bare W(100), one impact of a neutral 15 eV He atom, incident along the normal, on a line that passes 1.46 Å from W at the top and 1.59 Å from W at the top, slab at 0 K, depths below the host's highest atom, negative above it
functional: r2SCAN molecular dynamics
remark: one trajectory, not a mean
kinetic energy carried by the projectile 17.8 fs into the trajectory: 1.40 eV
kinetic energy carried by the projectile 18.4 fs into the trajectory: 1.84 eV
kinetic energy carried by the projectile 37 fs into the trajectory: 3.76 eV
kinetic energy carried by the projectile 56.4 fs into the trajectory: 2.02 eV
kinetic energy carried by the projectile 70.9 fs into the trajectory: 6.24 eV
kinetic energy carried by the projectile 84.9 fs into the trajectory: 7.48 eV